{"formula": "GeSi3O8", "sg": "Immm", "case": "-0.75% (001) biaxial strain", "xc": "PBEsol", "static k value": 11}
{"formula": "rock-salt NaF", "case": "+1% (111) biaxial strain", "xc": "PBE", "static k value": 6, "measured": "unstrained NaF (NaCl type, Fm-3m): static permittivity = 4.9"}